Calculations on a sheet of BiSbSeTe2 with r2SCAN yield an EA of 4.41 eV.
Calculations on a Mg₂CdSe₃(010) slab in Cc, No. 9 (slab thickness = 6.3 Å) with TASK yield an EA of 2.43 eV.